DFT results

- GaCuInF₆ (P312): PET-MAD-S 1.6 (machine-learned potential) isotropic shear modulus μ (Hill approximation) 14.41 GPa, Young's modulus (Voigt–Reuss–Hill average) 39.79 GPa, elastic stiffness constant C11 98.11 GPa, elastic stiffness constant C12 73.34 GPa, elastic stiffness constant C13 45.47 GPa, elastic stiffness constant C33 47.29 GPa
- GaInPSb (P222₁), at the lattice parameters of InAlPSb: PET-MAD-S 1.6 (machine-learned potential) isotropic shear modulus μ (Hill approximation) 29.12 GPa, Young's modulus (Voigt–Reuss–Hill average) 74.13 GPa, Poisson's ratio from the Hill-averaged bulk and shear moduli 0.273, longitudinal wave velocity of the polycrystalline aggregate 4.259 km/s, polycrystalline shear wave velocity 2.380 km/s, Debye characteristic temperature from elastic data 262.2 K
- Ce4IrSeS2 (P2/m): MACE-MPA-0 (machine-learned potential) isotropic shear modulus μ (Hill approximation) 33.22 GPa, Young's modulus (Voigt–Reuss–Hill average) 84.09 GPa, Poisson's ratio from the Hill-averaged bulk and shear moduli 0.266, longitudinal wave velocity of the polycrystalline aggregate 3.714 km/s, polycrystalline shear wave velocity 2.098 km/s, Debye characteristic temperature from elastic data 238.8 K
- SnCd₃Pb₂S₆ (P3m1): DFT-PBEsol isotropic shear modulus μ (Hill approximation) 31.17 GPa, Young's modulus (Voigt–Reuss–Hill average) 81.61 GPa, elastic stiffness constant C11 109.0 GPa, elastic stiffness constant C12 49.93 GPa, elastic stiffness constant C13 54.78 GPa
- In₅NPSb₃ (Cm): SevenNet-l3i5 (machine-learned potential) isotropic shear modulus μ (Hill approximation) 16.76 GPa, Young's modulus (Voigt–Reuss–Hill average) 44.27 GPa, Poisson's ratio from the Hill-averaged bulk and shear moduli 0.321, longitudinal wave velocity of the polycrystalline aggregate 3.382 km/s, polycrystalline shear wave velocity 1.736 km/s, Debye characteristic temperature from elastic data 187.6 K
- C12H4F4Br2O2 (P-1): PET-MAD-S 1.6+D3(BJ) (machine-learned potential) isotropic shear modulus μ (Hill approximation) 4.44 GPa, Young's modulus (Voigt–Reuss–Hill average) 11.69 GPa, Poisson's ratio from the Hill-averaged bulk and shear moduli 0.316
- La3Ni2N6 (I4/mmm): PET-OMat-S (machine-learned potential) isotropic shear modulus μ (Hill approximation) 54.51 GPa, Young's modulus (Voigt–Reuss–Hill average) 146.2 GPa, elastic stiffness constant C11 222.0 GPa, elastic stiffness constant C12 142.9 GPa, elastic stiffness constant C13 95.78 GPa, elastic stiffness constant C33 265.9 GPa
- HgBeGe₂As₄ (Ama2): PET-OMAD-S (machine-learned potential) isotropic shear modulus μ (Hill approximation) 34.23 GPa, Young's modulus (Voigt–Reuss–Hill average) 87.05 GPa, highest zone-center phonon frequency of the computed cell 541.0 cm⁻¹, ΔE vs. I4̄2m order 6.202 meV per atom, Poisson's ratio from the Hill-averaged bulk and shear moduli 0.272, longitudinal wave velocity of the polycrystalline aggregate 4.220 km/s